Formula & System & Theory & Remark & Shift in adsorption energy vs. the clean surface (positive if weaker) [eV] \\
\hline
CH3CH2OH adsorbed on Ru(0001) precovered with 5.9 CH3 per nm² & 1.02 nm² cell & optB88-vdW//rev-vdW-DF2 & the same calculation in rev-vdW-DF2 missed its lab check on clean surfaces; it binds differently on the clean surface & 0.19 \\